DFT results

crystal	space group	theory	result
Tl3Br2Cl	Immm	r2SCAN+rVV10 shifted to the HSE06 gap	refractive index at long wavelengths 2.17; electronic permittivity 4.71; refractive index at 589 nm 2.29; birefringence at long wavelengths 0.003; birefringence at 589 nm 0.005; Abbe number 11
argyrodite Li6O5PBr	-	r2SCAN+SOC	r2SCAN gap with the coupling 6.11 eV
PbCu2(AsO4)(OH)3·2H2O	P21/c	r2SCAN+rVV10	electron density of states mass 20 m_e; effective density of conduction states at 300 K 2.2e+21 per cm³; distance to the next conduction band of its spin 0.00 eV; hole mass 30 m_e; hole mass within layers 30 m_e; hole density of states mass 12 m_e
AgPd14Mg	Amm2	r²SCAN	volume 15 Å³/atom
Au3Pd3Ti2	R32	r²SCAN	interband ε2 (3 eV) 23; interband ε2 (5 eV) 7.2
C10H5F4MnO2	P-1	r2SCAN+rVV10	hole mass (at 3° from a) 9.9 m_e; hole mass (at 11° from the normal to the ac plane) 49 m_e
Zn3Au4Ni	P4/mmm	r²SCAN	mean Bader charge (Ni) 0.31 e; mean Bader charge (Au) -0.55 e; mean Bader charge (Zn) 0.63 e
Ni3As	I-4	r²SCAN	energy of formation -0.2 eV/atom
V2O3F3	P1	r2SCAN+U shifted to the HSE06 gap	refractive index at long wavelengths 2.07; electronic permittivity 4.31; refractive index at 589 nm 2.22; birefringence at long wavelengths 0.095; birefringence at 589 nm 0.107; Abbe number 7.3
GaZnTa	Amm2	r²SCAN	calculated band gap 0.0 eV
CuZrHfSc	P4mm	r²SCAN	permittivity at 633 nm (ε1) -2.9; permittivity at 633 nm (ε2) 16
AuYSrS3	P21/m	r²SCAN	hole mass (along b) 0.23 m_e; hole mass (along a) 1.2 m_e; hole mass (normal to the ab plane) 6.2 m_e
SnP2O7	P21/c	r²SCAN	elastic constant (C46) -10.8 GPa
NbFr2SCl5	I4mm	r2SCAN+rVV10	nearest neighbours (Nb–S) 2.19 Å; nearest neighbours (Nb–Cl) 2.42 Å; nearest neighbours (Fr–S) 3.65 Å
Np2ClF6	Immm	r2SCAN+U	resistivity times mean free path along worst axis 884 ×10⁻¹⁶ Ω m²; spin polarisation of current 100 %
BiPr3Rb4S8	R-3m	r2SCAN+rVV10	energy of formation -1.8 eV/atom
ZnAgF6	R-3	r²SCAN	distance to the next valence band of its spin 0.76 eV
La3Mg2Ag3	P63/mcm	r²SCAN	width of hyperbolic range 0.00 eV; mean interband ε2 from 800 to 2500 nm 43
ZnK2Si4O10	P212121	HSE	calculated least direct gap 6.22 eV; calculated band gap with spin-orbit coupling 6.20 eV
HfTi3N4	Pm-3m	r²SCAN	elastic constant (C11) 606 GPa; elastic constant (C12) 129 GPa; elastic constant (C44) 163 GPa
Sr2UP3	C2/m	r2SCAN+rVV10 shifted to the HSE06 gap	refractive index at 589 nm (at 5° from a) 4.01; refractive index at 589 nm (nearly perpendicular to the ab plane) 3.80; refractive index at 589 nm (along b) 4.14
PuKGeO5	C2/c	r2SCAN+U	site moments (Pu) 2.73 μB
Al6AgLa	P4/mmm	r²SCAN	shear modulus 38.4 GPa; Young's modulus 99.0 GPa; Poisson ratio 0.29; density 4.17 g/cm³; hydrostatic bulk modulus 76.6 GPa; universal anisotropy index 0.24
SrV3O7	Pmmn	r2SCAN+U	shear modulus 23.0 GPa; Young's modulus 60.2 GPa; Poisson ratio 0.31; density 3.92 g/cm³; hydrostatic bulk modulus 34.8 GPa; universal anisotropy index 21